First-principles data

With r²SCAN+rVV10, we obtain for RhSe (space group Cmcm, no. 63) a density of states at the Fermi level of 0.88 per eV per atom.
Calculations on Ti<sub>5</sub>TaCo<sub>6</sub> (space group Cmmm, no. 65) with DFT (r2SCAN) yield a density of states at the Fermi level of 0.67 per eV per atom.
With DFT (r2SCAN), we obtain for Nb<sub>3</sub>S<sub>4</sub> (space group C2/m, no. 12) a density of states at the Fermi level of 0.16 per eV per atom.
Calculations on Sc<sub>5</sub>Ru<sub>4</sub>Cu (space group P4/mmm, no. 123) with DFT (r2SCAN) yield a density of states at the Fermi level of 0.52 per eV per atom.
Calculations on ZrNiGa<sub>5</sub> (space group P4/mmm, no. 123) with DFT (r2SCAN) yield a density of states at the Fermi level of 0.34 per eV per atom.
With DFT (r2SCAN), we obtain for NiRh<sub>3</sub>Zn<sub>6</sub> (space group P2<sub>1</sub>/m, no. 11) a density of states at the Fermi level of 0.30 per eV per atom.
Calculations on AgAuTe (space group C2/m, no. 12) with r²SCAN+rVV10 yield a density of states at the Fermi level of 0.11 per eV per atom.
Calculations on EuZrAs<sub>2</sub> (space group R-3m, no. 166) with DFT (r2SCAN) yield a density of states at the Fermi level of 0.45 per eV per atom.
With DFT (r2SCAN), we obtain for Hf<sub>2</sub>S<sub>3</sub> (space group Cc, no. 9) a density of states at the Fermi level of 0.42 per eV per atom.
Calculations on Ni<sub>12</sub>PtGa<sub>3</sub> (space group P4/mmm, no. 123) with DFT (r2SCAN) yield a density of states at the Fermi level of 0.82 per eV per atom.
Calculations on Ca<sub>2</sub>TaPt<sub>4</sub>Ge<sub>3</sub> (space group P-4m2, no. 115) with DFT (r2SCAN) yield a density of states at the Fermi level of 0.64 per eV per atom.
With DFT (r2SCAN), we obtain for SrPt<sub>3</sub>Rh<sub>4</sub>O<sub>12</sub> (space group Im-3, no. 204) a density of states at the Fermi level of 0.27 per eV per atom.
Calculations on BaPtBiSb (space group Cmcm) with r²SCAN+rVV10 yield a density of states at the Fermi level of 0.30 per eV per atom.
With DFT (r2SCAN), we obtain for La2PdSi3 (space group P6/mmm) a density of states at the Fermi level of 0.52 per eV per atom.
With DFT (r2SCAN), we obtain for SrMnCoAs<sub>2</sub> (space group I-4m2, no. 119) a density of states at the Fermi level of 0.13 per eV per atom.
Calculations on Sc<sub>8</sub>CAs<sub>3</sub>Se<sub>4</sub> (space group R-3m, no. 166) with DFT (r2SCAN) yield a density of states at the Fermi level of 0.39 per eV per atom.